Simulation summary

Q: What does B2GP-PLYP-D3(BJ)//ωB97X-D3(BJ) give for the gas-phase dissociative ionization e⁻ + Zr(NMe2)3(O2CH) → Zr(NMe2)2(O2CH)⁺ + NMe2 + 2 e⁻ (remark: not checked against measurements)?
A: The 0 K thermochemical limit for the reaction is 9.03 eV.

Task: estimate the r2SCAN molecular dynamics result for one impact of a neutral 5 eV Cl atom on bare (110) face of W (incident along the normal, on a line that passes 0.87 Å from W at the top and 0.84 Å from W 2.1 Å below the top, slab at 0 K, depths below the host's highest atom, negative above it) (remark: the total energy wasn't well conserved; one trajectory, not a mean).
Answer: projectile kinetic energy at 1.3 fs 6.72 eV, projectile kinetic energy at 11.4 fs 7.72 eV, projectile kinetic energy at 20.9 fs 8.42 eV, projectile kinetic energy at 32.9 fs 2.75 eV, projectile kinetic energy at 34.9 fs 2.09 eV and projectile kinetic energy at 46.4 fs 5.69 eV

Q: What does RPBE on rescaled r2SCAN geometries give for an extra C atom in amorphous Ti35Al15N50 (in one cell, at the highest saddle of the easiest endless path, with nearby atoms N 1.90, Ti 1.94, Ti 2.15, Ti 2.19 Å away, without zero-point energy) (remark: not checked against measurements; for H in metallic glasses such barriers are mostly above the measured ones; a learned potential made the glass)?
A: The activation energy for carbon permeation per atom, relative to diamond is 2.54 eV.

Q: What does transition-state theory on PBEsol with r2SCAN+rVV10's prefactor give for a single Pd adatom on bare GaAs(110) (remark: the same calculation in r2SCAN+rVV10 missed its lab check on barriers; it lies within the top layers, so is no ordinary adatom)?
A: The site-to-site jump frequency per path along the easiest direction at 25 °C is 1600 s⁻¹, the site-to-site jump frequency per path along the easiest direction at 100 °C is 100000 s⁻¹, the site-to-site jump frequency per path along the easiest direction at 250 °C is 1.2e+07 s⁻¹ and the site-to-site jump frequency per path along the easiest direction at 400 °C is 1.7e+08 s⁻¹.

Task: estimate the LAK on r2SCAN geometries result for an In atom (bonded to 5 O; 3.76 Å from the defect) at an O vacancy holding one H (charge -1; as H on metal; the missing O was bonded to 4 In; nearest metals In at 1.9 Å, In at 2.0 Å, In at 2.3 Å, In at 2.9 Å and Zn at 3.7 Å) in amorphous In-Zn oxide (In:Zn = 5:1) (remark: such values missed their lab check, which had only other elements; a learned potential made the glass; it may ionize in a larger cell; metals trap two of the electrons, and in HSE06 such forms are almost never as stable as charge +1).
Answer: ¹¹⁵In quadrupolar coupling constant C_Q 232 MHz

Task: estimate the r2SCAN+rVV10 result for α-PbO2-type TiO2 with 2 Zn and 4 Sb both substituting for Ti per 12 formula units (lowest arrangement found, stress-free, space group P1) (remark: not checked against measurements; the α-PbO2-type cell's phonons weren't tested).
Answer: smallest lattice constant 4.588 Å, length of the intermediate cell axis 4.984 Å, length of the longest unit-cell vector 5.591 Å, V/Z 31.96 Å³ and largest deviation of an atom from its ideal position 0.19 Å

Task: estimate the HSE06//r2SCAN+rVV10 result for a rearranged form of fluorinated rutile TiO2(110), with terminal F and bridging F, after replacing 2.6 O per nm² by 2 F each (1.15 nm² cell) (remark: a rebuilt layer, which a real surface needn't reach; sensitive to the slab's thickness).
Answer: vacuum-level shift ΔE_vac from the unmodified surface, with the slab-interior potential as reference 0.12 eV

Task: estimate the rev-vdW-DF2 result for SiH3N(CH3)2 adsorbed on Si-terminated C54-TiSi2(111) precovered with 3.9 (Cp) per nm² (1.82 nm² cell) (remark: it may split as it lands; the layer has a lower arrangement that the search missed).
Answer: intra-adsorbate C–N bond length 1.46 Å, intra-adsorbate N–Si bond length 1.73 Å and d_max(Si-H) within the adsorbate 1.50 Å

Q: What does LAK on r2SCAN geometries give for Si3Ge in the P-4m2 structure with 6.25% substitution of Ge by Zn (7.5×10²⁰ cm⁻³) (ordered alloy, periodic array of neutral dopants, at the undoped r2SCAN lattice, no spin-orbit coupling) (remark: the same calculation in HSE06 missed its lab check)?
A: The theoretical shift in bandgap energy from the undoped to the doped crystal (host-like band edges) is -0.175 eV.

Q: What does r²SCAN give for an In atom (neighbours O at 2.15, 2.18, 2.21, 2.23, 2.24 and 2.29 Å; nearest metal Zn at 3.14 Å; 2.35 Å from the defect) at interstitial H (charge +1; as a hydroxyl; nearest metals In at 2.4 Å, Zn at 2.5 Å, Zn at 2.6 Å, In at 2.6 Å and In at 2.6 Å) in a-InGaZnO (In:Ga:Zn = 3:1:1) (remark: not checked against measurements; a learned potential made the glass; without the cell's charged background, about 0.2 eV higher per unit of positive charge; with the core hole its sign may differ)?
A: The ΔEB(In 1s, initial state) with respect to the pristine-film In average is 0.30 eV and the initial-state In 1s core-level shift (CLS) from the same atom's binding energy in the pristine structure is 0.39 eV.

Q: What does r2SCAN+rVV10 give for the band of the O-H stretch of OH bonded to Hf and Si (one mode per cell) at the reacting site before the step O-H* + O-Hf(OMe)3* → (O)2Hf(OMe)2* + MeOH (earlier: Hf(OMe)4 monomer binds at O-H and loses OMe as MeOH) on OH-terminated amorphous SiO2 (4.1 OH nm⁻²) (1.5 nm² cell) (remark: such values missed their lab check in r2SCAN+rVV10; one small patch, and a learned potential made the glass)?
A: The harmonic frequency ω is 3771 1/cm, the anharmonicity-corrected wavenumber (Morse model) is 3583 1/cm and the harmonic vibrational frequency upon H-to-D isotopic substitution is 2746 1/cm.

Task: estimate the ωB97M-V/SMD//B3LYP-D4 result for germanium–oxygen bond rupture by H2O2 in water, with the oxygen–oxygen bond preserved, for the GeF3–OSi(OH)3 cluster representing germanium silicate (3 further explicit waters, etchant at 1 mol/L, associative path) (remark: this method missed its lab check).
Answer: ΔEel(separated reactants → TS4, Ge–O scission) -68.6 kJ mol⁻¹ and electronic energy of the post-reactive complex measured from the reactants at infinite separation -75.2 kJ mol⁻¹

Task: estimate the RPBE//r2SCAN+rVV10 result for the etch step *OH + *OH → *O + H2O(g) (H2O forming from OH and a neighbouring OH; once the site has reacted with 2 HCl) on bare β-Ga2O3(010) (1.37 nm² cell) (remark: not checked against measurements; other bonds change too; the initial surface may have a lower form; the surface is metastable, as it has a lower form).
Answer: reaction energy (to the separated products, at the best site found) 1.60 eV

Q: What does PBEsol on r2SCAN geometries give for a Ta-for-Sc substitution (Ta_Sc) in cubic ScAl [No. 221] (rich limits set by the pure elements or spontaneous vacancies, ignoring other compounds) (remark: not checked against measurements)?
A: The Ta impurity formation energy in the Sc-rich limit, referenced to bulk Ta is 1.40 eV and the Ta impurity formation energy in the Al-rich limit, referenced to bulk Ta is 0.46 eV.

Task: estimate the ωB97X-D3(BJ) result for the gas-phase ligand exchange ZrF4 + SiH2I2 → ZrF3I + SiH2FI.
Answer: ΔS of reaction at 1 bar and 298 K 16.4 J/(mol K) and zero-point energy difference (products minus reactants) 1.9 kJ mol⁻¹

Task: estimate the RPBE//r2SCAN+rVV10 result for the removal of one surface atom as GeCl(g) on Si0.5Ge0.5(100)-p(2×2) buckled dimers + 4.9 Cl/nm² (adsorbed on the bare surface) (1.23 nm² cell) (remark: not checked against measurements; an upper bound; one random arrangement of the alloy).
Answer: removal energy at the easiest site found, with any ligands taken from the surface 3.68 eV